At the r²SCAN level, the (001) surface of CaSi2B2O8 (P-1) (ending in O over O and O) shows a specific surface energy of 1.17 J/m2.
At the r²SCAN level, the (010) facet of S3 Sc2 (Fddd) (outermost layer S3 Sc2, subsurface S3 Sc2) shows a specific surface energy of 0.56 J/m2.
At the r²SCAN level, the (010) facet of Al1 C1 Ta3 (Cmcm) (outermost layer Al, subsurface 2 Ta) shows a specific surface energy of 2.61 J/m2.
At the r²SCAN+rVV10 level, the (0001) surface of Bi2GeTe4 (R-3m) (ending in Te over Bi) shows a specific surface energy of 0.15 J/m2.